Simulation summary

Formula & Space group & Case & Method & Remark & Result \\
\hline
amorphous In-Ga-Zn oxide (In:Ga:Zn = 5:1:3) & - & Zn atom (bonded to 5 O at 1.99 to 2.19 Å), defect-free, quenched sample 6 & r2SCAN & such values missed their lab check; a learned potential made the glass & C_Q(⁶⁷Zn) 16.5 MHz; electric field gradient asymmetry parameter 0.81 \\
amorphous oxide of In and Zn in the atomic ratio 5:1 & - & In atom (neighbours O at 2.03, 2.04, 2.04 and 2.08 Å; H at 2.20 Å; nearest metal Zn at 3.08 Å; 2.2 Å from the defect) at interstitial H (charge 0; as H on metal; nearest metals Zn at 1.8 Å, In at 2.2 Å, In at 2.8 Å, In at 3.0 Å and Zn at 3.1 Å) & HSE06 on r2SCAN geometries & a learned potential made the glass; the structure isn't a minimum in HSE06; this form is never the stable one in HSE06 & l = 0 component of the spin population in the atom's PAW augmentation sphere -0.010 electrons; on-site p spin magnetisation within the PAW radius -0.011 electrons; d-projected spin population within the atomic PAW sphere 0.007 electrons \\
displacement of one H$_2$O from [Cr(C$_2$H$_3$O$_2$)(H$_2$O)$_5$]²⁺(aq) by C$_2$H$_3$O$_2$⁻(aq) to form [Cr(C$_2$H$_3$O$_2$)$_2$(H$_2$O)$_4$]⁺(aq) & - & ligand, in any protonation state: acetate & LC-ωPBE-D3(BJ)/SMD//B3LYP-D4 with no outer waters & the same calculation in ωB97M-V/SMD missed its lab check; the method's mean absolute error on like measurements is 10.4 log units & log10 of the complex formation constant at 25 °C 11.9 \\
Cu segregant at the N-terminated Rh(111)/WC-type TaN(0001) coincidence interface & - & preferred site, area per solute 1.00 nm², surface cell ratio 16:13, relative rotation 13.9°, residual TaN strain 1.5% / 1.5% & r2SCAN & an idealized interface, with no sites tried inside the TaN & solute-to-nearest-N distance for the Cu solute 2.25 Å; solute-to-nearest-Rh distance for the Cu solute 2.57 Å; QTAIM charge of the Cu solute 0.40 e; Voronoi cell volume of the Cu solute 13.0 Å^3 \\
the reaction ZrCp2Cl* → ZrCpCl* + (Cp)* on Si-terminated ZrSi2(021) (axes c < a < b) & - & - & r2SCAN+rVV10//rev-vdW-DF2 & this method puts whole depositions too far uphill & ΔE$_{rxn}$ (species adsorbed separately) -0.52 eV \\
α-cristobalite SiO$_2$(101) at a hydroxyl coverage of 4.9 nm⁻² (one OH per silanol Si) & - & reaction O-Sn(iPr)(NMe2)2* + H2O → O-Sn(iPr)(NMe2)(OH)* + HNMe2 (co-reactant's ligand exchange; following O-H* + Sn(iPr)(NMe2)3 → O-Sn(iPr)(NMe2)2* + HNMe2; the grafted Sn is bonded to one O of the surface), simulation cell of area 1.63 nm² & r2SCAN+rVV10 & - & position of the slab's highest filled level on the vacuum scale prior to the reaction step -5.44 eV; energy of the slab's lowest unoccupied state relative to the vacuum level before reaction -1.37 eV; μ$_z$(TS) − μ$_z$(initial surface) per cell with z pointing out of the surface 0.07 e Å \\
bare (100) face of TiN & - & surface Ti atom (bonded to 5 N, and to Cl of the adsorbate; 0.1 Å above the adsorbate-free surface's top heavy atom) beside the adsorbed product of the step ZrCl4 → ZrCl3* + Cl*, adsorbed at an areal density of 0.86/nm² & r2SCAN on r2SCAN+rVV10 geometries & the product may have lower forms & ground-state Bader charge of Ti 1.94 e; Bader charge of Ti with the core hole (hole charge included) 1.56 e \\
Al$_3$InP$_4$ & P$\bar{4}$3m & Ce$_{In}$ center, ordered phase of the alloy & r2SCAN with HSE06 band edges & such peaks were too low in GaN; not checked against measurements & photoluminescence peak energy for radiative recombination of a conduction-band electron with the defect in charge state +1 1.62 eV \\
tetragonal STO & I4/mcm & Co$_{Ti}$ center, net spin moment: 3 μB for charge 0, 4 μB for charge -1, metastable defect configuration for charge 0 & DD-r2SCAN & depends on the cell's size; the host itself traps this carrier about as well; may include a distortion of the host itself & ε(0/-1) − E$_v$ 0.79 eV; E$_c$ − ε(0/-1) 2.96 eV \\
Si(100)-(2×1), with one H on each dimer atom & - & reaction Si-H* + La(iPrCp)3 → Si-La(iPrCp)2* + iPrCpH (ligand exchange on a hydrogen-ended surface), 1.18 nm² cell & r2SCAN+rVV10 & its k-points omit Γ, so the gap may be too wide & computed E$_{gap}$ (thin slab, incl. surface states, before reaction) 1.69 eV; computed gap between the highest occupied and lowest unoccupied levels of the reacted thin slab (surface states included, any gaseous product removed) 1.60 eV \\
one He atom on free-standing monolayer 1H-MoSe2 with one Se vacancy in the upper face & - & - & transition-state theory on rev-vdW-DF2 on r2SCAN+rVV10 geometries & not checked against measurements; rough, by a factor of ten or more; no tunnelling & log10 of the through-sheet barrier-crossing rate (s⁻¹ per pore, from the gas phase at 1 bar, 25 °C) -70.6; log10 of the through-sheet barrier-crossing rate (s⁻¹ per pore, from the gas phase at 1 bar, 400 °C) -27.6 \\
Pt & Fm-3m & free-standing 1.13 nm thick (111) film, 5 atomic layers, with 7.5 Cl atoms/nm² adsorbed in an ordered layer on the top face & r2SCAN on rescaled PBEsol geometries & - & DOS(E$_F$) normalised by the number of atoms in the conductor 2.10 states/(eV atom) \\
amorphous In-Ga-Zn oxide (In:Ga:Zn = 3:2:1) & - & O atom (bonded to 1 In, 1 Ga and 1 Zn at 1.82 to 2.10 Å), defect-free, quenched sample 7 & r2SCAN & such values missed their lab check; a learned potential made the glass & ¹⁷O quadrupolar coupling constant C_Q 4.65 MHz; electric field gradient asymmetry parameter 0.40 \\
α-aluminum oxide & R$\bar{3}$c & Cl$_{O}$–Zr$_{Al}$, charge +1, spin 1/2, about C1 symmetry, nucleus: O with 3 Al at 1.80 to 1.96 Å and 1 Zr at 2.02 Å, 2.02 Å from the atom with the most spin & r2SCAN on HSE06 geometries & - & e²qQ/h for ¹⁷O 2.24 MHz; spin-up minus spin-down electron count in the atom's Voronoi cell 0.060 electrons \\
SiH$_3$SiH$_2$ on Mo(321) with 7.2 preadsorbed Cl atoms per nm² & - & A = 1.11 nm² & rev-vdW-DF2 & this method missed its lab check on clean surfaces; the layer rearranges into a higher form than its reference, and a lower one may exist; an adsorbate has partly split; an adsorbed state may be short-lived & ΔE$_f$ [SiH$_4$(g)/H$_2$(g) reference] -1.73 eV; adsorption energy difference from the bare surface (positive if weaker) 1.64 eV \\
CH$_4$ on NH$_2$/H-terminated GaN(10$\bar{1}$0), one NH$_2$ per top Ga and one H per top N & - & adsorbed as the whole molecule, 1.01 per square nanometre & r2SCAN+rVV10 & - & Q$_{Bader}$(adsorbate), net -0.01 e; adsorbate-induced shift of the vacuum level -0.02 eV \\
host Si-O bond close to the interface of an amorphous Al$_2$O$_3$ film on amorphous SiO$_2$ & - & 0.4 Å into the amorphous Al2O3 from interface 1, total charge 0, reaction: Si-O + HF → Si-F + H-O & r2SCAN & one path at one site in one model; an end point may not be fully relaxed; not checked against measurements & activation energy of the forward reaction 1.94 eV; reverse reaction barrier 0.79 eV; reaction energy (negative = exothermic) 1.15 eV \\
amorphous oxide with a metal composition of In:Ga:Zn = 2:3:1 & - & In atom (bonded to 5 O at 2.01 to 2.43 Å), quenched structure 6, no defects & r2SCAN & such values missed their lab check, which had only other elements; a learned potential made the glass; the sign means little, as η is near 1 & ¹¹⁵In C_Q -412 MHz; electric field gradient asymmetry parameter 0.90 \\
amorphous oxide of In and Zn in the atomic ratio 1:5 & - & O atom (bonded to 2 In and 2 Zn; 3.06 Å from the defect) at interstitial H (charge +1; as a hydroxyl; nearest metals Zn at 2.3 Å, Zn at 2.4 Å, In at 2.5 Å, In at 2.7 Å and Zn at 2.9 Å) & HSE06 on r2SCAN geometries & such values missed their lab check; a learned potential made the glass & ¹⁷O quadrupolar coupling constant C_Q 4.16 MHz \\
ruthenium (10$\bar{1}$0) (clean starting surface, added oxygen coverage 1.1 nm⁻²) & - & recoil ejection of O from the surface, oxygen at the very top of the slab, attached through 3 O–Ru bonds, recoiling perpendicularly outward, 0 K, 0.92 nm² cell & r2SCAN & this method missed its lab check on differences between elements' cohesive energies; r2SCAN probably overstates the slab's magnetism & frozen-geometry removal energy E$_{rem}$ of neutral O 5.69 eV \\
amorphous hydrogenated silicon carbide (a-SiC:H) containing 42 at.% hydrogen (Si$_{40}$C$_{44}$H$_{60}$ model) & - & reaction Si-H + CH3OH → Si-OCH3 + H2 of one molecule with one Si-H bond, for one typical Si–H bond of length 1.48 Å, with Si bound to 1 H and 3 C and the departing H bound to 1 Si & r2SCAN+rVV10 & barely checked against measurements; the glass is a bond-switching model; probably about 0.2 eV too low, to judge by coupled cluster on molecules & E$_{TS}$ (vs. free gas + empty glass) 2.45 eV; barrier height from the molecule's lowest-energy configuration adjacent to the bond 2.50 eV \\
gas-phase reaction MoOCl$_3$F + HF → MoOCl$_2$F$_2$ + HCl & - & - & CCSD(T)//ωB97X-D3(BJ) & the same calculation in ωB97M-V missed its lab check on transition metals' reaction enthalpies & Δ$_r$H(298 K) -10.6 kJ mol⁻¹ \\
gas-phase reaction Al(CH3CH(CH3)O)(CH3)2 + SiH3NHSiH3 → Al(N(SiH3)2)(CH3)2 + CH3CH(CH3)OH & - & second reactant: a molecular model of an imide bridge; surface modeled: silicon nitride & ωB97X-D3(BJ) & - & ΔS of reaction at 1 bar and 298 K -20.2 J/(mol K) \\
wurtzite-type AlN with magnesium substituted on 8.33% and silicon on 8.33% of the cation sites & - & ε = -1% (biaxial), (0001) film, Al$_{40}$Mg$_4$Si$_4$N$_{48}$ SQS supercell, collective wurtzite-to-wurtzite inversion via the layered-hexagonal geometry & r2SCAN & not checked against measurements & switching barrier E$_b$ 503.0 meV per formula unit; total energy change on polarization reversal with the dopant configuration frozen 2.1 meV per formula unit; P$_{sp}$ (half the switching charge along c) 139.7 μC/cm2 \\